Formula  Space group  Method  L*  CIELAB a*  CIELAB b*  C*ab
Ti2TaNb2B6  Cmmm  r2SCAN  75  1  3  3